gas-phase ligand exchange Ir(hfac)(CO)2 + SiH3N(CH3)2 → Ir(N(CH3)2)(CO)2 + SiH3OC(CF3)(CHC(CF3)(O)), hfac: hexafluoroacetylacetonate by ωB97X-D3(BJ) → S(products) − S(reactants) at 298 K and 1 bar 18.0 J/(mol K), ΔZPE_rxn -0.3 kJ mol⁻¹
the gas-phase reaction Ti(iBu)(OMe)3 → Ti(OMe)3 + iBu by PBE0-D3(BJ) → reaction entropy at a temperature of 298 K and a pressure of 1 bar 209 J/(mol K)
abstraction Sn(CH<sub>3</sub>)<sub>4</sub>(g) + F(g) → Sn(CH<sub>2</sub>)(CH<sub>3</sub>)<sub>3</sub>(g) + HF(g) by ωB97X-D3(BJ) → S(products) − S(reactants) at 298 K and 1 bar 49.5 J/(mol K), ΔZPE_rxn -12.0 kJ mol⁻¹
gas-phase ligand-exchange reaction SiHF<sub>3</sub> + BH<sub>3</sub> → SiH<sub>2</sub>F<sub>2</sub> + BH<sub>2</sub>F by ωB97X-D3(BJ) → S(products) − S(reactants) at 298 K and 1 bar 18.7 J/(mol K), ΔZPE_rxn 3.6 kJ mol⁻¹
gas-phase ligand-exchange reaction ZrH<sub>3</sub>Cl + SiH<sub>4</sub> → ZrH<sub>4</sub> + SiH<sub>3</sub>Cl by ωB97X-D3(BJ) → S(products) − S(reactants) at 298 K and 1 bar -1.3 J/(mol K), ΔZPE_rxn -3.2 kJ mol⁻¹
gas-phase ligand exchange Ru(Me-amd)2(CO)2 + AlCl3 → Ru(Me-amd)Cl(CO)2 + Al(Me-amd)Cl2, Me-amd: N,N'-dimethylacetamidinate by ωB97X-D3(BJ) (ωB97X-V for some structures) → S(products) − S(reactants) at 298 K and 1 bar 21.1 J/(mol K), ΔZPE_rxn 0.5 kJ mol⁻¹
gas-phase ligand-exchange reaction CuI + AlH(CH<sub>3</sub>)<sub>2</sub> → CuH + Al(CH<sub>3</sub>)<sub>2</sub>I by ωB97X-D3(BJ) → S(products) − S(reactants) at 298 K and 1 bar -8.8 J/(mol K), ΔZPE_rxn -3.5 kJ mol⁻¹
the gas-phase ligand exchange HfH2F2 + AlH3 → HfH3F + AlH2F by ωB97X-D3(BJ) → S(products) − S(reactants) at 298 K and 1 bar 7.5 J/(mol K), ΔZPE_rxn 0.9 kJ mol⁻¹
reaction of Mo(CH<sub>2</sub>CHCH<sub>2</sub>)<sub>4</sub> with HCOOH to form Mo(CH<sub>2</sub>CHCH<sub>2</sub>)<sub>3</sub>(HCOO) and CH<sub>3</sub>CHCH<sub>2</sub> in the gas phase by ωB97X-D3(BJ) → S(products) − S(reactants) at 298 K and 1 bar 30.8 J/(mol K), ΔZPE_rxn -5.8 kJ mol⁻¹
gas-phase ligand exchange Cu(P(CH3)3)(acac) + SiH3N(CH3)2 → Cu(N(CH3)2)(P(CH3)3) + SiH3OC(CH3)(CHC(CH3)(O)), acac: acetylacetonate by ωB97X-D3(BJ) → S(products) − S(reactants) at 298 K and 1 bar 5.5 J/(mol K), ΔZPE_rxn -0.2 kJ mol⁻¹
reaction of TaCl<sub>5</sub> with PH<sub>3</sub> to form Ta(PH<sub>2</sub>)Cl<sub>4</sub> and HCl in the gas phase by ωB97X-D3(BJ) → S(products) − S(reactants) at 298 K and 1 bar 5.9 J/(mol K), ΔZPE_rxn -1.1 kJ mol⁻¹
reaction of Ti(OH)Cl<sub>3</sub> with H<sub>2</sub>O to form Ti(OH)<sub>2</sub>Cl<sub>2</sub> and HCl in the gas phase by ωB97X-D3(BJ) → S(products) − S(reactants) at 298 K and 1 bar -21.8 J/(mol K), ΔZPE_rxn -6.8 kJ mol⁻¹
gas-phase ligand-exchange reaction Al(C<sub>2</sub>H<sub>5</sub>)<sub>2</sub>Cl + Zn(C<sub>2</sub>H<sub>5</sub>)<sub>2</sub> → Al(C<sub>2</sub>H<sub>5</sub>)<sub>3</sub> + Zn(C<sub>2</sub>H<sub>5</sub>)Cl by ωB97X-D3(BJ) → S(products) − S(reactants) at 298 K and 1 bar -6.9 J/(mol K), ΔZPE_rxn -1.2 kJ mol⁻¹
the gas-phase ligand exchange MoBr4 + BCl3 → MoBr3Cl + BBrCl2 by ωB97X-D3(BJ) → S(products) − S(reactants) at 298 K and 1 bar 24.4 J/(mol K), ΔZPE_rxn -0.4 kJ mol⁻¹
the gas-phase silylation SnCl2 + Si2Cl6 → Sn(SiCl3)Cl + SiCl4 by ωB97X-D3(BJ) → S(products) − S(reactants) at 298 K and 1 bar 9.2 J/(mol K), ΔZPE_rxn 0.2 kJ mol⁻¹
gas-phase protolysis Ir(CH2CHCHCH2)Cp + HI → Ir(CH2CHCHCH2)I + CpH by ωB97X-D3(BJ) → S(products) − S(reactants) at 298 K and 1 bar 47.3 J/(mol K), ΔZPE_rxn 8.5 kJ mol⁻¹
gas-phase ligand-exchange reaction WH(CH<sub>3</sub>)<sub>5</sub> + BH<sub>3</sub> → WH<sub>2</sub>(CH<sub>3</sub>)<sub>4</sub> + BH<sub>2</sub>CH<sub>3</sub> by ωB97X-D3(BJ) → S(products) − S(reactants) at 298 K and 1 bar 34.1 J/(mol K), ΔZPE_rxn 1.1 kJ mol⁻¹
reaction of Al(NH<sub>2</sub>)<sub>2</sub>Cl with NH<sub>3</sub> to form Al(NH<sub>2</sub>)<sub>3</sub> and HCl in the gas phase by ωB97X-D3(BJ) → S(products) − S(reactants) at 298 K and 1 bar -2.8 J/(mol K), ΔZPE_rxn -11.6 kJ mol⁻¹
gas-phase reaction WCl5 + SiH(OSiH3)3 → WHCl4 + SiCl(OSiH3)3, second reactant: a molecular model of a hydride; surface modeled: silica by ωB97X-D3(BJ) → S(products) − S(reactants) at 298 K and 1 bar 31.0 J/(mol K)
reaction of AlH(CH<sub>3</sub>)<sub>2</sub> with PH<sub>3</sub> to form Al(CH<sub>3</sub>)<sub>2</sub>(PH<sub>2</sub>) and H<sub>2</sub> in the gas phase by ωB97X-D3(BJ) → S(products) − S(reactants) at 298 K and 1 bar -19.4 J/(mol K), ΔZPE_rxn -7.7 kJ mol⁻¹
reaction of NiClI with HI to form NiI<sub>2</sub> and HCl in the gas phase by ωB97X-D3(BJ) → S(products) − S(reactants) at 298 K and 1 bar -7.5 J/(mol K), ΔZPE_rxn 2.3 kJ mol⁻¹
the gas-phase reaction [Mg(Me-amd)2]2 → 2 Mg(Me-amd)2, Me-amd: N,N'-dimethylacetamidinato by PBE0-D3(BJ) (remark: not checked against measurements) → reaction entropy at a temperature of 298 K and a pressure of 1 bar 189 J/(mol K)
gas-phase oxidative addition Rh(EtCp)(CO) + HF → RhH(EtCp)F(CO) by ωB97X-D3(BJ) → S(products) − S(reactants) at 298 K and 1 bar -148.8 J/(mol K), ΔZPE_rxn 7.5 kJ mol⁻¹
reaction of Ta(N(CH<sub>3</sub>)<sub>2</sub>)5 with BH<sub>3</sub> in the gas phase to give TaH(N(CH<sub>3</sub>)<sub>2</sub>)4 and BH<sub>2</sub>N(CH<sub>3</sub>)<sub>2</sub> by ωB97X-D3(BJ) → S(products) − S(reactants) at 298 K and 1 bar 38.0 J/(mol K), ΔZPE_rxn 8.8 kJ mol⁻¹